Task: estimate the r2SCAN result for the Sr2Cu2O5(010) surface in Pbam (O termination above Sr).
Answer: work function 5.7 eV

Q: What does r2SCAN with HSE06 band edges give for a Co-on-Cd substitution (Co_Cd) in Na14Cd2O9 in P-3?
A: The double donor level (2+/+) above Ev is 0.67 eV, the double donor level (2+/+) below Ec is 2.21 eV, the donor level (+/0) above Ev is 2.06 eV and the donor level (+/0) below Ec is 0.83 eV.